Calculated properties

Formula & Space group & Case & Theory & Remark & Result \\
\hline
α-cristobalite SiO$_2$(101) surface with 4.9 single silanol groups/nm² & - & reaction O-GaEt2* + H2O2 → O-GaEt(OEt)* + H2O (oxidant's insertion; following O-H* + GaEt3 → O-GaEt2* + C2H6; the grafted Ga is bonded to one O and one OH of the surface), 1.63 nm² cell & r²SCAN+rVV10 & the saddle covers only a later part of the step; charges from the smooth valence density & effective Bader charge at the TS geometry of the Ga atom taking part in the reaction 1.64 e; effective Bader charge at the TS geometry of the C atom taking part in the reaction 0.53 e; effective Bader charge at the TS geometry of the H atom taking part in the reaction 0.64 e \\
amorphous phase of In-Ga-Zn-O with 1:4:1 cation stoichiometry & - & O atom (neighbours Ga at 1.86 Å (which has 4 O), Ga at 1.90 Å (3 O), In at 2.25 Å (6 O); 2.49 Å from the defect) at an O vacancy with one H 3.0 Å away (charge 0; as a hydroxyl; the missing O was bonded to 1 In and 2 Ga; the metals nearest to the vacant site are Ga at 1.4 Å, In at 1.7 Å, Ga at 1.7 Å, Ga at 3.3 Å and Ga at 3.4 Å) & LAK on r²SCAN geometries & a learned potential made the glass; it may ionize in a larger cell & spin-up minus spin-down s-electron count in the atomic PAW sphere 0.005 electrons; p-electron spin moment of the atom within its PAW sphere 0.023 electrons \\
Si vacancy with added 3 H near the interface of SiO2 on 4H-SiC(11-20) & - & 2.3 Å into the 4H-SiC from interface 1 & hybrid DFT (HSE06) & one site in one model & net magnetic moment (spin only) in charge state 0 1 μB; largest atomic Hirshfeld spin population, on C, charge state 0 0.56 μB \\
InGaZnO$_4$ in a low-density amorphous state at 5.53 g/cm³ & - & Zn atom (bonded to 4 O; 3.36 Å from the defect) at an O vacancy holding one H (charge -1; as H on metal; the missing O was bonded to 1 Ga and 2 Zn; nearest metals Zn at 1.2 Å, Zn at 1.8 Å, Ga at 1.9 Å, Zn at 3.3 Å and Ga at 3.8 Å) & LAK on r²SCAN geometries & such values missed their lab check; a learned potential made the glass; it may ionize in a larger cell; metals trap two of the electrons, and in HSE06 such forms are almost never as stable as charge +1; the sign means little, as η is near 1 & zinc-67 quadrupolar coupling C_Q -16.9 MHz \\
vacant oxygen site near the boundary between amorphous SiO$_2$ and the ($\bar{2}$01) face of β-phase Ga$_2$O$_3$ & - & 1.2 Å into the β-Ga2O3 from interface 2, at a site bonded to 3 Ga + 1 Si & hybrid DFT (HSE06) & one site in one model & net magnetic moment (spin only) in charge state +2 0.00 μB; nearest Ga–Ga spacing across the vacancy for q = +2 3.29 Å \\
beta-Ga$_2$O$_3$ & - & pair made of a beryllium atom occupying a gallium lattice site and interstitial lithium, charge +1, spin 1/2, on the Ga site with 4 O at a mean 1.84 Å, about Cs symmetry, nucleus: Be with 3 O at 1.56 to 1.58 Å and 1 Li at 2.34 Å, part of the defect, 2.74 Å from the atom with the most spin & hybrid DFT (HSE06) & - & smallest in absolute value of the three ⁹Be principal hyperfine couplings -0.46 MHz; ⁹Be hyperfine eigenvalue with the intermediate magnitude 0.75 MHz; ⁹Be hyperfine tensor principal value of greatest absolute size 0.91 MHz \\
product complex of the vapor-phase ligand redistribution TaH$_3$(CH$_3$O)$_2$ + AlH$_3$ → TaH$_4$(CH$_3$O) + AlH$_2$(CH$_3$O) & - & singlet & ωB97M-V//ωB97X-D3(BJ) & not checked against measurements & enthalpy at 298 K with respect to the infinitely separated reactants -144.0 kJ mol⁻¹ \\
PtAl$_2$ & Fm$\bar{3}$m, cubic & fluorite-type structure, under a constant hydrostatic pressure of 8 GPa, in tension along [111], other stresses relaxed, stress and strain counted from the hydrostatic state & DFT (PBEsol) & - & true axial stress σ$_t$ under 1% tensile strain 1.32 GPa; true axial stress σ$_t$ under 2.5% tensile strain 3.06 GPa; true axial stress σ$_t$ under 5% tensile strain 6.02 GPa; true axial stress σ$_t$ under 7.5% tensile strain 8.68 GPa \\
SiHCl3 adsorbed on Si-terminated NbSi2(10-12) precovered with 7.8 CH3 per nm² & - & 1.53 nm² cell & rev-vdW-DF2 & the surface itself rearranges; may include a further rebuilding of the surface & net Bader charge of the adsorbate -0.02 e; adsorption-induced work function shift Δφ 0.19 eV; wavenumber of the stiffest harmonic adsorbate mode 2204 cm⁻¹ \\
amorphous In-Zn oxide (In:Zn = 2:1) & - & O atom (bonded to 2 In and 2 Zn; 3.68 Å from the defect) at interstitial H (charge +1; as a hydroxyl; nearest metals Zn at 2.4 Å, Zn at 2.6 Å, In at 2.7 Å, In at 2.9 Å and In at 2.9 Å) & LAK on r²SCAN geometries & such values missed their lab check; a learned potential made the glass & oxygen-17 quadrupolar coupling C_Q 5.01 MHz \\
Si(100)(2×1) with two F atoms per dimer (one on each Si) & - & etch step (*Si)SnF3 → *SiF + SnF2(g) (SnF2 leaving; once the site has reacted with 2 F2; Sn in place of the reacting Si atom), 1.18 nm² cell & RPBE//r²SCAN+rVV10 & not checked against measurements; may include the relief of strain in an etched pit & E(adsorbed products) − E(reactants), before desorption -1.26 eV \\
monoclinic ZrO$_2$ & P2$_1$/c, monoclinic & oxygen vacancies, fourfold O site, charge +2 & r²SCAN + T-matrix & not checked against measurements; the defect's scattering is probably a little low; a charged defect's resonance can depend on the cell's size; the host's anharmonic force constants fit less well than usual; a lower structure may have been missed; this charge state may not be the stable one & minimum resonant phonon-scattering frequency, sharp or broad, from the phase shifts δ(ω) 5.9 THz \\
Ga-Zn-O in the amorphous phase (Ga:Zn at. ratio 1:5) & - & O atom (of a hydroxyl; neighbours Zn at 1.99 Å (which has 4 O), Zn at 1.99 Å (4 O), Zn at 2.03 Å (4 O); H at 0.966 Å; 0.97 Å from the defect) at an O vacancy holding two H (charge +2; as one H on metal and a hydroxyl; the missing O was bonded to 2 Ga and 1 Zn; nearest metals Ga at 1.7 Å, Zn at 2.0 Å, Ga at 2.9 Å, Zn at 3.0 Å and Ga at 3.3 Å) & LAK ΔSCF on r²SCAN geometries & a learned potential made the glass; without the cell's charged background, about 0.2 eV higher per unit of positive charge & O 1s core-level binding energy shift relative to the O average in the defect-free film 2.16 eV \\
gaseous MoCl2(PMe3) & - & name: dichloro(trimethylphosphine)molybdenum & CCSD(T)//ωB97X-D3(BJ) & not checked against measurements; a ground state's spin is unsure & EA_ad 0.94 eV; first VDE of the corresponding monoanion 1.62 eV \\
bond cleavage in adsorbed CH$_3$CHC yielding CH$_2$CHC* + H* on the Mo/Si termination of tetragonal MoSi$_2$(110) & - & - & harmonic transition-state theory on rev-vdW-DF2 & this method missed its lab check on barriers & 200 °C forward rate constant, log10(k/s⁻¹) 6.0; 300 °C forward rate constant, log10(k/s⁻¹) 7.1; 400 °C forward rate constant, log10(k/s⁻¹) 7.9; log10 of the reverse rate coefficient in s⁻¹ per surface site at 300 °C, for unit coverages of the reacting species 7.2 \\
cleavage of TiCl$_4$* into TiCl$_3$* + Cl* on an Al$_3$Ti(110) slab terminated by Al and pre-covered by 3.6 CH$_3$CH(CH$_2$)CH$_3$ per nm² & - & 1.4 nm² cell & rev-vdW-DF2 & the layer rearranges into a higher form than its reference, and a lower one may exist; getting through the layer probably has a higher barrier & length of the breaking Ti-Cl bond in the transition state 3.16 Å; magnitude of the TS imaginary frequency with the slab atoms held fixed 45 cm⁻¹; net Bader charge of the adsorbate at the transition state -1.47 e; ZPE difference between transition state and initial state 0.00 eV \\
amorphous Ga-Zn oxide (Ga:Zn = 1:2) & - & O atom (bonded to 1 Ga and 2 Zn; 3.13 Å from the defect) at interstitial H (charge -1; as H on metal; nearest metals Zn at 1.7 Å, Ga at 1.7 Å, Ga at 2.7 Å, Zn at 2.8 Å and Zn at 3.1 Å) & LAK on r²SCAN geometries & such values missed their lab check; a learned potential made the glass; usually not the lowest form at this charge & oxygen-17 quadrupolar coupling C_Q 5.06 MHz \\
cubic diamond (C) & - & selenium-vacancy complex, in the lowest form on its migration path & DFT (r2SCAN) & depends on the cell's size; a rival form or path lies close; this method missed its lab check & lowest eigenvalue of the elastic dipole tensor in charge state 0 (positive for lattice expansion) -19.3 eV; middle principal value of the elastic dipole tensor P$_{ij}$ at q = 0 (positive = expands the crystal) 31.4 eV; largest principal value of the elastic dipole tensor in charge state 0 (positive for lattice expansion) 31.4 eV \\
AlN(10$\bar{1}$0) surface with each top-layer Al capped by one NH$_2$ and each top-layer N by one H & - & band of the less bonded N-H stretch of hydrogen-bonded NH2 bonded to Al (one mode per cell) at the reacting site after the step N-H* + HfCl4 → N-HfCl3* + HCl, 0.9 nm² cell & r²SCAN+rVV10 & noisy force constants; the product may have lower forms & interatomic force constant along the bond axis, from the Cartesian Hessian 42.1 eV/Å² \\
Si-Si bond cleavage in Si(SiH$_3$)F$_2$-SiH$_3$ (a cluster model of silicon) by F⁻ in aqueous solution & - & 1 further explicit water, etchant at 1 mol/L, associative path & ωB97M-V/SMD//B3LYP-D4 & this method missed its lab check; the change with temperature is unreliable; rough, as its top isn't a saddle; with so few waters the barrier may be far off & activation free energy at 80 °C (largest rise from the reactants or any earlier minimum) 62.9 kJ mol⁻¹; per-bond log10 TST rate (rate in s⁻¹) for 1 M etchant at T = 80 °C 3.6 \\
clean β-Si$_3$N$_4$(10$\bar{1}$0) surface & - & C atom (in a molecule with no bond to the surface; bonded to 3 H and Ga; C-Ga 1.92 Å) of intact adsorbed GaMe3, coverage 0.76 per nm² & r²SCAN on r²SCAN+rVV10 geometries & partly dissociated, with a bond stretched by over 18%; at best metastable, as a reacted form is lower; less sure, as electrons probably drifted into a level that the hole pulls down; a charge-transfer final state, so the main line may lie higher & Bader charge on C in the core-hole state, including the charge of the hole -1.24 e; adsorbate Bader electron gain in the core-hole state (overstates charge transfer) 0.44 \\
bilayer of GaSe-type Ga2SeTe (Se-Ga-Ga-Te from the bottom) on ZrSe2 midway between AbC AccA and AbC BaaB stacking & - & sites lettered from the bottom, anions in capitals, strained to a common lattice & DFT (LDA) & not checked against measurements; rough, as the gap is nearly or fully closed & energy relative to AbC AccA stacking 24.78 meV per unit cell; perpendicular distance between facing atomic planes of neighbouring layers 3.093 Å; electrostatic potential jump from the vacuum below to the vacuum above 507.8 mV \\
Ta & Im$\bar{3}$m, cubic & random distribution of Ir on the Ta sublattice, 12.0 per 100 lattice sites & r²SCAN on PBEsol geometries & - & approx. Ta share of PDOS(E$_F$) 93 %; approx. Ir share of PDOS(E$_F$) 7 % \\
ZnO & - & rhenium atom occupying a zinc lattice site, charge +2, spin 3/2, about Cs symmetry, nucleus: Zn with 4 O at 1.94 to 1.99 Å, 3.55 Å from the atom with the most spin, mean of 2 alike & DD-PBE0 on HSE06 geometries & the isotropic part lacks core polarization & ⁶⁷Zn isotropic hyperfine interaction A$_{iso}$ 7.98 MHz; Zn-67 anisotropic HFCC A$_{dip}$ (A∥ = A$_{iso}$ + 2A_dip) 0.52 MHz \\
gas-phase dissociative ionization e⁻ + S(OH)(OtBu) → S(OH)⁺ + OtBu + 2 e⁻ & - & - & ωB97M-V//ωB97X-D3(BJ) & not checked against measurements & thermodynamic energy threshold E$_{thr}$ at 0 K 12.26 eV \\
In-Zn-O in the amorphous phase (In:Zn at. ratio 1:1) & - & O atom (bonded to 1 In and 3 Zn; 3.34 Å from the defect) at interstitial H (charge -1; as a hydroxyl; nearest metals In at 2.2 Å, Zn at 2.3 Å, Zn at 2.3 Å, Zn at 2.5 Å and Zn at 2.8 Å) & HSE06 on r²SCAN geometries & such values missed their lab check; a learned potential made the glass; it may ionize in a larger cell; metals trap two of the electrons, and in HSE06 such forms are almost never as stable as charge +1 & oxygen-17 quadrupolar coupling C_Q 2.84 MHz \\
gaseous SeMe & - & name: methylselenium & binary-encounter-Bethe (BEB) theory on G0W0 levels//ωB97X-D3(BJ) & not checked against measurements & 10 eV total electron ionisation (EI) cross-section 0.259 Å²; 12 eV total electron ionisation (EI) cross-section 0.892 Å²; 15 eV total electron ionisation (EI) cross-section 1.98 Å²; 20 eV total electron ionisation (EI) cross-section 3.83 Å²; 30 eV total electron ionisation (EI) cross-section 6.20 Å²; 50 eV total electron ionisation (EI) cross-section 7.74 Å² \\
the reaction Ti(N(CH3)2)3(Cp)* + H* → Ti(N(CH3)2)3* + CpH* on Si-terminated C54-TiSi2(111) precovered with 13.2 H per nm² & - & 1.82 nm² cell & optB88-vdW//rev-vdW-DF2 & the same calculation in rev-vdW-DF2 missed its lab check on clean surfaces' barriers; the surface itself rearranges; the layer rearranges into a lower form than its reference; the layer has a lower arrangement that the search missed; the search may have missed a lower arrangement of the layer; may include a further rebuilding of the surface; the barrier may be too low, as DFT didn't follow the whole path; only an estimate, as no saddle converged & transition-state energy relative to the separately adsorbed reactants 1.40 eV \\
interstitial O near the interface of amorphous Al2O3 on amorphous SiO2 & - & 0.3 Å into the amorphous SiO2 from interface 2, bonded to 1 Al + 1 O + 1 Si at charge 0, bonded to 3 Al at charge -2 & hybrid DFT (HSE06) & one site in one model; its depth differs with its charge; this method missed its lab check & effective correlation energy U_eff at charge state -1 -0.58 eV \\
α-Al$_2$O$_3$ & - & interstitial nitrogen, net spin 2 μB at charge +1 and 1 μB at charge 0 & hybrid DFT (HSE06) & the same atoms are lower as another defect & (1+/0) level relative to the valence band maximum 2.34 eV; (1+/0) level's depth below the conduction band minimum 5.77 eV \\
bare Rh(111) slab & - & Si atom (bonded to H and 3 Cl) of intact adsorbed SiHCl3, coverage 1.01 per nm² & r²SCAN ΔSCF on r²SCAN+rVV10 geometries & its lab check passed, but had no case like this; at best metastable, as a reacted form is lower & Si 2p3/2 core-level binding energy relative to E$_F$ (calibrated against one experimental peak) 103.11 eV \\
Ca(C$_4$H$_5$O$_6$)(H$_2$O)$_7$⁺ (aq) & - & square antiprismatic, singlet, ligand bound by 1 carboxyl O, protonated at alcohol O ×2 and carboxyl O; ligand, in any protonation state: L-tartrate & ωB97M-V/SMD//B3LYP-D4 with 12 explicit outer waters & - & total IAO charge on the outer water molecules 0.31 e \\